Calculations on PtBaAs<sub>2</sub>O<sub>8</sub> (P-3, No. 147) with r2SCAN yield a unit-cell edge length a of 4.952 Å and a c lattice constant of 7.946 Å. Calculations on In3GaTe4 (Cmmm) with r2SCAN yield a unit-cell edge length a of 8.666 Å, a unit cell dimension b of 12.36 Å and a c lattice constant of 4.354 Å. With AM05, we obtain for Zn<sub>2</sub>HgSSe<sub>2</sub> (I-4m2, No. 119) a θ<sub>D</sub> from elastic constants of 208.0 K. Calculations on Ag4Zn2Sn2S2Te5I (P1) (close pair) with r2SCAN yield a calculated largest spacing between adjacent energy levels near the Fermi level of 0.224 eV and a calculated energy gap between occupied and unoccupied states of 0.224 eV. Calculations on the (010) surface of La2AgSi (P21/m) (8.8 Å film) with PBEsol yield an E<sub>surf</sub> of 1.0 J m-2. With TM, we obtain for MgRh2Si (Cmcm) a density of electronic states g(E) within roughly 0.4 eV on either side of the Fermi level of 0.520 states/eV per atom. With r2SCAN, we obtain for the neutral helium interstitial (He<sub>i</sub>) in PtBa<sub>3</sub>As<sub>4</sub> (Immm, No. 71) (40-atom cell, from the pure elements) a ΔE<sub>f</sub> of 0.3 eV. With r²SCAN+SOC, we obtain for BaGeP<sub>2</sub>(110) surface (I-42d, No. 122) (20.3 Å film) a VBM depth below vacuum of 3.8 eV. Calculations on bromine at the iodine position (Br<sub>I</sub>) in a sheet of AcFI<sub>2</sub> (1 in 18) with HSE06 yield a VBM depth below vacuum of 7.4 eV. Calculations on the (100) surface of TiCoGe2 (P4/nmm) (9.2 Å film) with r²SCAN+rVV10 yield an E<sub>surf</sub> of 2.1 J m-2. Calculations on a neutral vacancy on the tellurium sublattice (V<sub>Te</sub>) in ordered BaSe<sub>0.5</sub>Te<sub>0.5</sub> (P4/mmm, No. 123) (32-atom cell, from the pure elements) with PET-OMat-S (machine-learned potential) yield a ΔE<sub>f</sub> of 3.7 eV. With TM, we obtain for PbCu<sub>4</sub>GeS<sub>4</sub>Se<sub>2</sub> (Cm, No. 8) (remark: doubtful: it includes the strain energy of another functional's geometry) a ΔH<sub>mix</sub> relative to Cu<sub>2</sub>GeS<sub>2</sub>Se (Imm2) and Cu<sub>2</sub>PbS<sub>2</sub>Se (Imm2) of 10.97 meV/atom. With HSE06, we obtain for Ga<sub>2</sub>NiLu (Cmcm, No. 63) an enthalpy of formation of -0.7 eV per atom. With r²SCAN+D3(BJ)-ATM, we obtain for silicon at the germanium position (Si<sub>Ge</sub>) in HfGeO<sub>4</sub> (I4<sub>1</sub>/amd, No. 141) (1 in 8) a calculated largest spacing between adjacent energy levels near the Fermi level of 5.188 eV and a calculated energy gap between occupied and unoccupied states of 5.188 eV. Calculations on Hf2Rh2In (P4/mbm) with r2SCAN (remark: doubtful) yield a density of electronic states g(E) within roughly 0.2 eV on either side of the Fermi level of 0.576 states/eV per atom. Calculations on K2BaCd2Te4 (C2/m) with HISS yield a calculated smallest direct gap of 2.412 eV.